Calculated properties

compound  symmetry  system  functional  remark  result  measured
amorphous SiO₂ with 4.1 OH/nm²  -  dimethylbis(methylcyclopentadienyl)hafnium adsorbed, 1.45 nm² of surface per supercell  ωB97M-V//r²SCAN+rVV10  not checked against measurements; one patch of a glass that a learned potential made; the slab has a lower form  energy change on adsorption of the intact molecule (negative if bound) -1.11 eV  -
amorphous silicon oxyfluoride (SiOF) whose F atomic fraction is 7% (represented by Si₃₆F₈O₆₈)  -  reaction Si-F + NH3 → Si-NH2 + HF of one molecule with one Si-F bond, single 1.58 Å bond chosen as typical, d(Si–F) = 1.58 Å and d(Si–O) = 1.60, 1.62, 1.62 Å at the attacked Si, leaving F coordinated to 1 Si  transition-state theory on r²SCAN+rVV10  not checked against measurements; the glass is a bond-switching model; no tunnelling or back reaction  log10 of the pre-exponential factor in s⁻¹ at 900 °C, including the zero-point contribution 10.5  -
an O vacancy in amorphous InGaZnO4  -  mean over sites, Fermi level at the conduction band minimum, against ½O2  r²SCAN  a learned potential made the glass; not checked against measurements  formation energy at charge +2 3.04 eV  -
monoclinic hafnium dioxide  -  Sn dopant on a Hf site (Sn_{Hf}), N↑ − N↓ equivalent to 1 μB at q = +1 and 0 μB at q = 0  HSE06  such values missed their lab check  effective phonon frequency ħΩ for charge state +1 in the +1/0 configuration coordinate diagram 25 meV; relaxation energy in charge state 0, from the equilibrium geometry of charge state +1 1.21 eV; Huang–Rhys factor in charge state 0, starting from the geometry of charge state +1 35; effective phonon frequency ħΩ for charge state 0 in the +1/0 configuration coordinate diagram 29 meV; PL FWHM (0 K, electron capture, initial charge +1) 0.54 eV  -
fcc Cu(001)/Rh(001) bimetal junction with fcc Rh  -  listed from the bottom up, coherent, strained by up to 3.1%, close-packed rows parallel  r²SCAN  this method missed its lab check; an idealized interface  Wa for Rh over Cu 4.24 J/m2  -
BHF* on Pt(111)  -  -  rev-vdW-DF2  -  nearest surface Pt distance from adsorbate B 2.01 Å; boron–hydrogen bond length in the adsorbate 1.21 Å; boron–fluorine bond length in the adsorbate 1.32 Å  -
m-ZrO₂ (1̄11) slab in vacuum (P21/c, 5 cation layers)  -  adsorbate-free  r²SCAN+rVV10  this method missed its lab check  percentage change from bulk in the separation of cation layers 1 and 2 (labelled from the surface inwards, mean of upper and lower faces) 0.5 %; percentage change from bulk in the separation of cation layers 2 and 3 (labelled from the surface inwards, mean of upper and lower faces) 0.2 %  -
alpha-aluminium oxide  -  As dopant on an O site (As_{O}), q = +5, As relaxed into a vacancy–As_i-like complex, phonon–electron scattering omitted, n_def = 1 × 10^20 cm^-3  PBEsol (partly with r²SCAN force constants) + T-matrix and Boltzmann transport  the same calculation in r2SCAN missed its lab check on dopants that give free carriers; the defect's scattering is probably a little low; rough, as an atom is too loosely held to be harmonic  mean phonon-defect scattering rate τ⁻¹ at 2 THz from the force-constant perturbation VK alone 12 ns⁻¹; mean phonon-defect scattering rate τ⁻¹ at 3 THz from the force-constant perturbation VK alone 75 ns⁻¹; mean phonon-defect scattering rate τ⁻¹ at 4 THz from the force-constant perturbation VK alone 180 ns⁻¹; mean phonon-defect scattering rate τ⁻¹ at 6 THz from the force-constant perturbation VK alone 390 ns⁻¹; mean phonon-defect scattering rate τ⁻¹ at 8 THz from the force-constant perturbation VK alone 330 ns⁻¹; mean phonon-defect scattering rate τ⁻¹ at 12 THz from the force-constant perturbation VK alone 320 ns⁻¹  -
zinc blende Si₀.₅Ge₀.₅  F4̄3m  interstitial Ge (Geᵢ), ordered compound, not a random alloy, M_tot(q = +2) = 0 μB, M_tot(q = +1) = 1 μB  r²SCAN  one charge is never the lowest (negative U); such values missed their lab check  relaxation energy in charge state +2, from the equilibrium geometry of charge state +1 0.07 eV; Huang–Rhys factor in charge state +2, starting from the geometry of charge state +1 4.5; effective phonon frequency ħΩ for charge state +2 in the +2/+1 configuration coordinate diagram 16 meV; relaxation energy in charge state +1, from the equilibrium geometry of charge state +2 0.03 eV; Huang–Rhys factor in charge state +1, starting from the geometry of charge state +2 2.5; effective phonon frequency ħΩ for charge state +1 in the +2/+1 configuration coordinate diagram 14 meV  -
the gas-phase dissociative ionization e⁻ + Ta(NtBu)(NH2)3 → Ta(NtBu)(NH2)2⁺ + NH2 + 2 e⁻  -  -  r²SCAN-D4//ωB97X-D3(BJ)  not checked against measurements  thermodynamic threshold (T = 0 K) 10.51 eV  -
amorphous Ga-Zn-O with Ga:Zn = 1:1  -  Zn atom (neighbours O at 1.93, 2.00 and 2.01 Å; H at 1.69 and 2.09 Å; nearest metal Ga at 3.11 Å; 1.69 Å from the defect) at an O vacancy holding two H (charge 0; as two H on metals; the missing O was bonded to 2 Ga and 1 Zn; nearest metals Ga at 1.8 Å, Zn at 1.9 Å, Ga at 2.2 Å, Zn at 3.2 Å and Ga at 3.2 Å)  r²SCAN ΔSCF  not checked against measurements; a learned potential made the glass  EB(Zn 2p) − ⟨EB(Zn 2p, defect-free film)⟩ -0.12 eV  -
NbN  P-6m2  Co migration by the vacancy mechanism, on Nb's site, paired with a vacancy of Nb  r²SCAN  not checked against measurements; activation energies built on it missed their lab check  Em in the (001) plane 2.37 eV; upper bound on the migration barrier for three-dimensional diffusion 3.65 eV; peak energy of the highest impurity–vacancy exchange step, measured from the most strongly bound impurity–vacancy pair 1.25 eV  -
bare Ru(0001)  -  reaction Ru(tmm)(CO)3 → C7H5O3Ru* + H* (by C-H scission; Ru(tmm)(CO)3 = tricarbonyl(trimethylenemethane)ruthenium) at a full inhibitor layer of trimethoxy(propyl)silane (bound by Si(nPr)(OMe)3 → SiC6H15O3* + ½ H2; 1.9 per nm²), 1.57 nm² cell, gas at 10 Pa  transition-state theory on rev-vdW-DF2//r²SCAN+rVV10  not checked against measurements; an unconfirmed saddle; assumes that the H is carried off; the inhibitors move aside, over an unknown barrier; with estimated vibrations  lg(r_net / s⁻¹) per site, competing pathways excluded, T = 150 °C -5.6; lg(r_net / s⁻¹) per site, competing pathways excluded, T = 250 °C -4.8; lg(r_net / s⁻¹) per site, competing pathways excluded, T = 350 °C -4.2  -
near-interfacial V_O defect with one H atom added, a-HfO₂ on a-InGaZnO₄  -  a-HfO₂ side of interface 1, d = 1.1 Å  TASK  one site in one model; one charge is only metastable; the passivant doesn't stay bonded at the defect; a nearby site is lower; a lower state of another sort isn't counted; includes a wider rearrangement of the stack; its depth differs with its charge; the same calculation in HSE06 missed its lab check  trap energy ET − EV for the +3/+2 transition, with respect to the a-InGaZnO₄ valence band 4.72 eV  -
Si(111), with one Cl on each top Si atom  -  etch step (*Si)SiCl3 → *SiCl + SiCl2(g) (SiCl2 leaving; once the site has reacted with 2 HCl), 1.15 nm² cell  transition-state theory on rev-vdW-DF2//r²SCAN+rVV10  r2SCAN+rVV10 missed its lab check on barriers; includes the strain of a crowded layer  decimal logarithm of the rate constant for surmounting the barrier (s⁻¹) at T = 25 °C 9.0; decimal logarithm of the rate constant for surmounting the barrier (s⁻¹) at T = 250 °C 11.0; decimal logarithm of the rate constant for surmounting the barrier (s⁻¹) at T = 600 °C 12.0  -
BHN(CH₃)₂* on Mo(110)  -  -  optB88-vdW//rev-vdW-DF2  the same calculation in rev-vdW-DF2 missed its lab check  ΔE_form (ref. BH₃(g), NH₃(g), CH₄(g), H₂(g)) -1.47 eV  -
cubic Cs (cesium)  Im3̄m  -  RPBE  -  lattice parameter a 6.409 Å  a = 6.141 Å (bcc)
amorphous In-Ga-O with In:Ga = 1:1  -  Ga atom (with a share of the trapped electrons; neighbours O at 1.88, 1.88 and 1.88 Å; nearest metal In at 2.97 Å; 1.67 Å from the defect) at an O vacancy (charge 0; the missing O was bonded to 2 In and 1 Ga; nearest metals Ga at 1.7 Å, In at 1.9 Å, In at 2.0 Å, Ga at 3.7 Å and In at 3.7 Å)  LAK on r²SCAN geometries  such values missed their lab check; a learned potential made the glass; the structure isn't a minimum in HSE06  ⁷¹Ga quadrupolar coupling constant C_Q 12.8 MHz; electric-field-gradient (EFG) asymmetry η 0.50  -
gaseous SbEt2  -  name: diethylantimony  binary-encounter-Bethe (BEB) theory on Hartree-Fock orbitals with an ωB97M-V threshold  not checked against measurements  total cross section for ionization by electron impact at 8 eV 0.139 Å²; total cross section for ionization by electron impact at 10 eV 0.812 Å²; total cross section for ionization by electron impact at 12 eV 1.84 Å²; total cross section for ionization by electron impact at 15 eV 3.53 Å²; total cross section for ionization by electron impact at 20 eV 7.16 Å²; total cross section for ionization by electron impact at 30 eV 12.1 Å²  -
gaseous BHMeCl⁺  -  doublet, cation of: chloro(methyl)borane  ωB97X-D3(BJ)  -  ZPE correction 1.260 eV; lowest harmonic frequency 122 cm^-1; highest harmonic frequency ω_max 3242 cm^-1  -
β-Si3N4(0001) with 6.0 NH2 and 6.0 NH per nm²  -  Ru atom (in C8H10O2Ru; bonded to 6 C, and to N of the surface) of the adsorbed product of the step Ru(dmbd)(CO)3 → Ru(dmbd)(CO)2* + CO (dmbd = 2,3-dimethylbutadiene), coverage 0.67 per nm²  PBEsol ΔSCF on r²SCAN+rVV10 geometries  its lab check passed, but had no case like this; its calibration, in a metal, may not carry over; the product may have lower forms; less sure for a transition metal in a compound  Ru 3d5/2 core-electron binding energy (CEBE) from the adsorbate-free substrate's vacuum level on a scale anchored to one measured line 284.81 eV  -
interface between SiO₂ and Si(001)  -  Si dangling bond (backed by three Si, a model of the Pb1 centre) with added F near the interface, 0.7 Å from interface 2 on the Si side  HSE06  one site in one model; the site was built around H, so may be tight; a lower structure may be missing; not checked against measurements  binding energy (positive = bound) relative to interstitial F located 7.0 Å into the Si, with the Fermi level at the Si valence band maximum 2.46 eV; energy required to move the bound F to an interstitial site 7.0 Å into the Si when the Fermi level lies at mid-gap of Si 3.02 eV; binding energy Eb vs. F_i located 7.0 Å into the Si (EF at the Si CBM, positive = bound) 2.84 eV  -
vacuum-separated Hf₀.₅Zr₀.₅O₂ (110) slab containing 8 cation planes and constructed from the non-centrosymmetric orthorhombic structure (space group Pca2_1)  -  polar c axis, layer-by-layer Hf/Zr ordering, 1 adsorbed HCl per face per 37 Å² surface unit cell  r²SCAN+rVV10  not checked against measurements  separation of cation layers 1 and 2 (layer 1 outermost, mean of the two faces) 1.454 Å; separation of cation layers 2 and 3 (layer 1 outermost, mean of the two faces) 2.127 Å; separation of cation layers 3 and 4 (layer 1 outermost, mean of the two faces) 1.546 Å; separation of cation layers 4 and 5 (layer 1 outermost, mean of the two faces) 2.081 Å  -
breakdown of Rh(CH₂CHCH₂)(CO) already adsorbed on rhodium (111) into Rh(CH₂CHCH₂)* and CO*  -  -  harmonic transition-state theory on rev-vdW-DF2  this method missed its lab check on barriers; an earlier saddle may be higher  log10(kf/s⁻¹) at 200 °C 10.6; log10(kf/s⁻¹) at 300 °C 11.0; log10(kf/s⁻¹) at 400 °C 11.2; log10 of the reverse rate constant in s⁻¹ at 300 °C, per site at unit coverages 11.4  -